r2SCAN run on Ni16Ge15Te (Pm), Te in dilute solid solution finished: heat of solution of the dopant = 0.90 eV, heat of solution of the dopant at saturation = 1.08 eV, change of volume by one atom of the dopant = 9.6 Å³, binding energy of the dopant with a vacancy = 0.69 eV
r2SCAN run on Pd11Ag24Sb (Cm), Sb in dilute solid solution (remark: with the Sb on Ag) finished: heat of solution of the dopant = -0.34 eV, heat of solution of the dopant at saturation = 1.17 eV, change of volume by one atom of the dopant = 5.8 Å³, binding energy of the dopant with a vacancy = 0.62 eV
PBEsol run on Cu24Al7Sn (Fm-3m), Sn in dilute solid solution finished: heat of solution of the dopant = 0.43 eV, heat of solution of the dopant at saturation = 0.46 eV, change of volume by one atom of the dopant = 7.6 Å³, binding energy of the dopant with a vacancy = 0.08 eV
r2SCAN run on Ti16NbRu15 (Fm-3m), Nb in dilute solid solution (remark: with the Nb on Ti) finished: heat of solution of the dopant = -0.67 eV, heat of solution of the dopant at saturation = -0.05 eV, change of volume by one atom of the dopant = 2.9 Å³, binding energy of the dopant with a vacancy = 0.27 eV
r2SCAN run on Hf15TaGe16 (Cm), Ta in dilute solid solution finished: heat of solution of the dopant = -0.01 eV, heat of solution of the dopant at saturation = 1.03 eV, change of volume by one atom of the dopant = -3.9 Å³, binding energy of the dopant with a vacancy = 0.26 eV
r2SCAN run on V15IrB16 (Pmm2), Ir in dilute solid solution finished: heat of solution of the dopant = 0.61 eV, heat of solution of the dopant at saturation = 0.95 eV, change of volume by one atom of the dopant = 1.8 Å³, binding energy of the dopant with a vacancy = 1.16 eV
r2SCAN run on Ta48Ge15S (P1), S in dilute solid solution finished: heat of solution of the dopant = -1.79 eV, heat of solution of the dopant at saturation = 0.42 eV, change of volume by one atom of the dopant = -5.1 Å³, binding energy of the dopant with a vacancy = 0.50 eV